Calculated properties

Pb6SSe5 in C2/m, #12
functional: DFT-LDA
volume: 27.3 Å³/atom

Y-Ag compound YAg in P6_3/mmc, #194
functional: r2SCAN meta-GGA
remark: without LO-TO splitting
top optical phonon: 139 cm-1

Zr2AuC (zirconium gold carbide) in R-3m, #166
functional: DFT (PBEsol)
lowest optical phonon at the zone centre (negative if imaginary): 80.06 cm⁻¹

Hf3C in Immm
functional: MACE-MPA-0 (machine-learned potential)
highest zone-centre vibration of the computed cell: 545.1 cm⁻¹

Lu3AuO6 (lutetium gold oxide) in P-1, #2
functional: WC
remark: doubtful
hole mass (harmonic mean over directions): 1.669 m_e

FePd2Cu in P4/mmm, -0.75% uniaxial strain along [001]
functional: DFT (PBEsol)
net moment: 0.87 μB/atom

Co-Al-Ga compound Co2AlGa2 in P-3m1, #164
functional: HSE06 hybrid DFT
bulk modulus: 157 GPa

V-Pt-Ga compound VPt2Ga in Fm-3m, #225
functional: DFT-LDA
energy of formation: -0.37 eV/atom